Compound & Case & Functional & Remark & Result \\
\hline
zinc-blende ZnS(110) with one H₂S per top-layer Zn, one third dissociated to SH + H & surface S atom (bonded to H and Zn, and to Mo of the adsorbate; accepting an H bond from S, donating an H bond to S; 0.1 Å below the adsorbate-free surface's top heavy atom) beside intact adsorbed MoO2Cl2, 0.82 nm⁻² coverage & r2SCAN+rVV10 & the surface is metastable, as it has a lower form & sulfur–hydrogen bond length 1.35 Å; sulfur–zinc bond length 2.33 Å; surface–adsorbate S–Mo bond length 2.66 Å; H···acceptor distance of the hydrogen bond donated to S 2.69 Å; accepted H-bond length (H···acceptor, S donor) 2.49 Å \\
bare (100) face of TiN & S atom (in SH; bonded to H, and to 2 Ti of the surface) of the adsorbed product of the step H2S → SH* + H* (H2S dissociates at a bond to H), 0.86 nm⁻² coverage & r2SCAN+rVV10 & the product may have lower forms & sulfur–hydrogen bond length 1.35 Å; shortest S(adsorbate)–Ti(surface) bond length 2.64 Å; longest adsorbate–surface S–Ti bond 2.65 Å; vertical offset Δz from the highest non-H atom of the pre-adsorption surface 2.2 Å \\